Calculated properties

When AgNi₅ (Pmmm, No. 47) is calculated with DFT (PBEsol), the wavenumber of the lowest-lying optical phonon at the Brillouin zone centre (negative if imaginary) is 94.41 cm-1.

When ZrFeRhGa (F4̄3m, No. 216) ((001) plane strained biaxially by -0.75%) is calculated with HSE06 hybrid DFT, the wavenumber of the lowest-lying optical phonon at the Brillouin zone centre (negative if imaginary) is 193.1 cm-1.